Simulation summary

| crystal | symmetry | system | theory | lattice constant a [Å] | lattice constant b [Å] | lattice constant c [Å] | density [g/cm³] | mean distance to the nearest neighbour [Å] | shortest distance from Co to its first shell of neighbours [Å] |
|---|---|---|---|---|---|---|---|---|---|
| Co$_{4}$Pt$_{3}$Pd | Pmmm, orthorhombic | under 12 GPa pressure | DFT (PBEsol) | 2.613 | 5.227 | 7.200 | 15.66 | 2.578 | 2.576 |